Calculated properties

Task: estimate the PET-OMat-S (machine-learned potential) result for trigonal Hf₃CN₂(101̄0) surface in #164 (11.0 Å thick layer).
Answer: specific surface energy 2.53 J m⁻²

Task: estimate the PBE result for the (010) surface of RbAgHfTe3 in P21/m (6.3 Å film) (remark: doubtful: it includes the strain energy of another functional's geometry).
Answer: specific surface energy 0.35 J m⁻²

Q: What does PET-OMAD-S (machine-learned potential) give for the (10-10) surface of alpha-Zr in P63/mmc (16.5 Å film)?
A: The specific surface energy is 1.70 J m⁻².
In the lab, Zr (α (hcp), P63/mmc) shows a mean surface energy of 1.9 J/m².

Q: What does PBE give for the (110) surface plane of galena (lead(II) sulfide) in #225 (6.3 Å thick layer) (remark: doubtful: it includes the strain energy of another functional's geometry)?
A: The specific surface energy is 0.55 J m⁻².

Task: estimate the WC result for tetragonal TiBrCl(100) surface in #129 (11.0 Å thick layer) (remark: doubtful: it includes the strain energy of another functional's geometry).
Answer: specific surface energy 0.16 J m⁻²

Task: estimate the SevenNet-0 (machine-learned potential) result for hexagonal AlZr(112̄0) surface in #187 (7.7 Å thick layer).
Answer: specific surface energy 1.49 J m⁻²

Q: What does PBEsol give for the (10-10) surface of PbCdS2 in R-3m (3.5 Å film)?
A: The specific surface energy is 0.51 J m⁻².

Q: What does PET-MAD-S 1.6 (machine-learned potential) give for FeB-type hafnium monosilicide(100) surface (6.8 Å thick layer)?
A: The specific surface energy is 2.76 J m⁻².

Q: What does PBE give for rhombohedral W₃Mo(0001) surface in #166 (5.5 Å thick layer)?
A: The specific surface energy is 3.43 J m⁻².

Task: estimate the LDA result for C54 titanium disilicide(001) surface (8.5 Å thick layer) (remark: doubtful: it includes the strain energy of another functional's geometry).
Answer: specific surface energy 2.29 J m⁻²

Task: estimate the PET-OMAD-S (machine-learned potential) result for monoclinic WGeSn(100) surface in #12 (13.0 Å thick layer).
Answer: specific surface energy 1.13 J m⁻²

Task: estimate the PET-OMat-S (machine-learned potential) result for monoclinic MgSb₂(010) surface in #11 (4.0 Å thick layer).
Answer: specific surface energy 0.31 J m⁻²

Task: estimate the RPBE result for the (10-10) surface of hcp Zn in P63/mmc (13.7 Å film) (remark: doubtful: it includes the strain energy of another functional's geometry).
Answer: specific surface energy 0.43 J m⁻²
As measured, Zn (P63/mmc) has a mean surface energy of 0.83 J/m² (solid at melting point).

Task: estimate the SevenNet-0 (machine-learned potential) result for the (110) surface of ScInN2 in P4/mmm (9.1 Å film).
Answer: specific surface energy 0.77 J m⁻²

Q: What does PBEsol give for the (100) surface of SiC in Pmma (7.5 Å film)?
A: The specific surface energy is 1.88 J m⁻².
Experiment gives SiC (phase not stated) a mean surface energy of 2.8 J/m² (ceramic).

Q: What does PBEsol give for trigonal HfZr₂N₃(101̄0) surface in #164 (5.5 Å thick layer)?
A: The specific surface energy is 2.86 J m⁻².